Computed values

When ordered Ta0.25Nb0.75Ru (P4/mmm, tetragonal) is calculated with r²SCAN, the NN Nb–Ru separation is 2.67 Å and the NN Ta–Ru separation is 2.67 Å. We ran r2SCAN+rVV10 on RuTlO3 (R-3, rhombohedral) and found that its NN Ru–O separation is 1.94 Å and its NN Tl–O separation is 2.47 Å. We ran r2SCAN+rVV10 on AgPuCl4 (C2/m) and found that its NN Pu–Cl separation is 2.68 Å and its NN Ag–Cl separation is 2.74 Å. When Pb3CaBr8 (R-3m, rhombohedral) is calculated with r2SCAN+rVV10, the NN Ca–Br separation is 2.91 Å and the NN Pb–Br separation is 3.03 Å. We ran r²SCAN on Pd7Se4 (P21212) and found that its NN Pd–Se separation is 2.41 Å. When Pt2EuSi2 (P4/nmm, tetragonal) is calculated with r²SCAN, the NN Pt–Si separation is 2.44 Å and the NN Eu–Si separation is 3.21 Å. We ran r²SCAN on PuS (R-3m, rhombohedral) and found that its NN Pu–S separation is 2.81 Å. When ReMnBa2O6 (Fm-3m, cubic) is calculated with r2SCAN+U, the NN Re–O separation is 1.92 Å, the NN Mn–O separation is 2.17 Å and the NN Ba–O separation is 2.90 Å. We ran r2SCAN+rVV10 on MoV2O8 (Cmm2, orthorhombic) and found that its NN V–O separation is 1.58 Å and its NN Mo–O separation is 1.70 Å. When Al2Si2O9H4 (Cc, monoclinic) is calculated with r2SCAN+rVV10, the NN H–O separation is 0.96 Å, the NN Si–O separation is 1.60 Å and the NN Al–O separation is 1.85 Å. When NiSr3Ba (Pmn21, orthorhombic) is calculated with r2SCAN+rVV10, the NN Ba–Ni separation is 2.93 Å and the NN Sr–Ni separation is 2.93 Å. When GdLuO3 (Pnma) is calculated with r²SCAN, the NN Lu–O separation is 2.18 Å and the NN Gd–O separation is 2.26 Å.